Simulation summary

HSE06 hybrid DFT gives O on As's site with added H near the interface of Al2O3 on As-terminated In0.5Ga0.5As(001) (4.4 Å deep in In0.5Ga0.5As, interface 1, top As-terminated In0.5Ga0.5As(001)/Al2O3 interface) (remark: one site in one model; includes a wider rearrangement of the stack; not checked against measurements) a binding energy (positive if bound) relative to interstitial H 9.1 Å into the In0.5Ga0.5As (Fermi level at the CBM of In0.5Ga0.5As) of 1.46 eV.